DFT results

Calculations on FeCo2Ni2 [I4mm] with r2SCAN yield a c<sub>13</sub> of 170.1 GPa, a c<sub>33</sub> of 274.4 GPa, a c<sub>44</sub> of 113.8 GPa, a highest spin magnetic moment among all atomic sites of 2.921 μ_B, a VRH Poisson's ratio of 0.327 and a longitudinal sound speed in the polycrystalline material of 5.958 km/s.